Calculated properties

Task: estimate the MACE-MPA-0 (machine-learned potential) result for rhenium at the niobium position in D022 NbAl3 (1/9 substitution).
Answer: substitution energy E_sub 1.17 eV

Task: estimate the PET-OMat-S (machine-learned potential) result for a neutral missing cobalt atom (14-fold site) in Fe2Co3Pt (P4/mmm) (24 atoms per supercell, pure elements as reference).
Answer: ΔEf 1.65 eV

Task: estimate the DFT-PBEsol result for strontium at the barium position in BaMgAg2In2 (C2/m) (1/4 substitution).
Answer: substitution energy E_sub 0.08 eV

Q: What does HSE03 give for NiSn3 (P63/m)?
A: The DOS near EF (about ±0.2 eV) is 0.321 states/eV per atom.

Task: estimate the optB86b-vdW+U result for a 2D slab of PbMn2Br6 (C2/m) (layer count 2).
Answer: net spin moment 1.11 Bohr magnetons per atom

Q: What does DFT-HSE06 give for a neutral Si interstitial in CaIrPtSi2 (P4/nmm) (30-atom cell, from the pure elements) (remark: doubtful: it includes the strain energy of another functional's geometry)?
A: The ΔEf is 2.78 eV.

Task: estimate the HISS result for the (10-10) surface plane of PbSnS2 (P-3m1) (8.3 Å slab) (remark: doubtful: the cells may differ in a second way, such as a distortion that only some of them made, so their differences needn't come from the stated change).
Answer: ionization energy 4.73 eV

Task: estimate the DFT-r2SCAN result for Hf3Pt4Si4 (C2/m).
Answer: lattice parameter along the a axis 7.863 angstrom, b-axis lattice constant 12.99 angstrom and lattice constant c 4.002 angstrom

Task: estimate the r2SCAN+D4 result for a neutral missing fluorine atom (site 4 of 4) in GaF3 (Cmcm) (Ga-rich limit, 24-atom supercell).
Answer: ΔEf 2.08 eV

Task: estimate the rMS-RPBEl result for TiSi2 (P3212).
Answer: DOS near EF (about ±0.4 eV) 0.395 states/eV per atom

Task: estimate the DFT (LDA) result for Nb5Al (Cmmm) (remark: doubtful: it includes the strain energy of another functional's geometry).
Answer: ΔHf -0.09 eV/atom

Q: What does DFT-PBEsol give for the (110) surface plane of ScHf4Zn5 (P4/mmm) (9.2 Å slab)?
A: The specific surface energy is 1.86 J/m^2.